DFT results

Within r²SCAN+rVV10 with HSE06 band edges, R-3m CdCl2(0001) on P-6m2 InSe(0001) is found to have a valence band lineup (film measured from the substrate) of -3.07 eV and a conduction band lineup (film measured from the substrate) of 0.691 eV. orthorhombic perovskite NaMgF₃ (010) on top of orthorhombic BaCO₃ (101), fit 2 was studied in r²SCAN+rVV10 with HSE06 band edges, where its valence band lineup (film measured from the substrate) equals -2.06 eV and its conduction band lineup (film measured from the substrate) equals 1.28 eV. Within r²SCAN+rVV10 with HSE06 band edges, orthorhombic PbZrO₃ (001) on top of orthorhombic BaZnOS (010) is found to have a valence band lineup (film measured from the substrate) of -0.330 eV and a conduction band lineup (film measured from the substrate) of -0.175 eV. Within r²SCAN+rVV10 with HSE06 band edges, cubic BaO (100) on top of cubic FeS₂ (100) is found to have a valence band lineup (film measured from the substrate) of 1.48 eV and a conduction band lineup (film measured from the substrate) of 2.47 eV. monoclinic Ga₂O₃ (100) on top of tetragonal ScPO₄ (110) was studied in r²SCAN+rVV10 with HSE06 band edges, where its valence band lineup (film measured from the substrate) equals 1.05 eV and its conduction band lineup (film measured from the substrate) equals -1.49 eV. Pbca HfO2(001) on P43212 ZnP2(001) was studied in r²SCAN+rVV10 with HSE06 band edges, where its valence band lineup (film measured from the substrate) equals -3.28 eV and its conduction band lineup (film measured from the substrate) equals 0.605 eV. tetragonal SnO₂ (100) on top of rhombohedral Al₂O₃ (011̄2), fit 2 was studied in r²SCAN+rVV10 with HSE06 band edges, where its valence band lineup (film measured from the substrate) equals 0.765 eV and its conduction band lineup (film measured from the substrate) equals -4.58 eV. Within r²SCAN+rVV10 with HSE06 band edges, cubic NaF (100) on top of hexagonal MgTe (101̄0), fit 2 is found to have a valence band lineup (film measured from the substrate) of -4.83 eV and a conduction band lineup (film measured from the substrate) of 0.895 eV. Within r²SCAN+rVV10 with HSE06 band edges, Fm-3m Li2S(111) on I222 Ag2BaSnS4(010) is found to have a valence band lineup (film measured from the substrate) of -0.147 eV and a conduction band lineup (film measured from the substrate) of 2.86 eV. Within r²SCAN+rVV10 with HSE06 band edges, trigonal MgBr₂ (0001) on top of antifluorite Li₂O (111) is found to have a valence band lineup (film measured from the substrate) of -2.91 eV and a conduction band lineup (film measured from the substrate) of -4.12 eV. β-PbF₂ (111) on top of rhombohedral ScCl₃ (0001) was studied in r²SCAN+rVV10 with HSE06 band edges, where its valence band lineup (film measured from the substrate) equals 1.49 eV and its conduction band lineup (film measured from the substrate) equals 1.76 eV. hexagonal BeO (112̄0) on top of rhombohedral YOF (0001) was studied in r²SCAN+rVV10 with HSE06 band edges, where its valence band lineup (film measured from the substrate) equals -0.285 eV and its conduction band lineup (film measured from the substrate) equals 2.65 eV. cubic CdSe (100) on top of cubic ZnGa₂O₄ (100), fit 2 was studied in r²SCAN+rVV10 with HSE06 band edges, where its valence band lineup (film measured from the substrate) equals 2.72 eV and its conduction band lineup (film measured from the substrate) equals -0.309 eV. Within r²SCAN+rVV10 with HSE06 band edges, cubic ZnGa₂O₄ (110) on top of spinel ZnRh₂O₄ (110), fit 2 is found to have a valence band lineup (film measured from the substrate) of -1.81 eV and a conduction band lineup (film measured from the substrate) of -0.323 eV. orthorhombic Bi₂TeO₅ (100) on top of cubic SiGe (110) was studied in r²SCAN+rVV10 with HSE06 band edges, where its valence band lineup (film measured from the substrate) equals -1.91 eV and its conduction band lineup (film measured from the substrate) equals 0.171 eV. Within r²SCAN+rVV10 with HSE06 band edges, tetragonal PrOI (001) on top of tetragonal NiF₂ (100) (remark: 4f levels left out) is found to have a valence band lineup (film measured from the substrate) of 2.51 eV and a conduction band lineup (film measured from the substrate) of 0.846 eV.